MEAM (force field) run on orthorhombic Al6Co5 [Immm, orthorhombic] finished: lowest optical phonon frequency at Γ (imaginary shown as negative) = 145.6 cm^-1
r²SCAN run on In3GaO [Pm-3m] finished: lowest optical phonon frequency at Γ (imaginary shown as negative) = -130.3 cm^-1
PET-OMat-S (machine-learned potential) run on tetragonal Ru2SnY3 [P4/mmm, tetragonal] finished: lowest optical phonon frequency at Γ (imaginary shown as negative) = 64.68 cm^-1
rev-vdW-DF2 run on GeSSe [P2] (remark: doubtful: it relaxed to a cell whose proportions differ from the given one's by over 8%) finished: lowest optical phonon frequency at Γ (imaginary shown as negative) = 68.08 cm^-1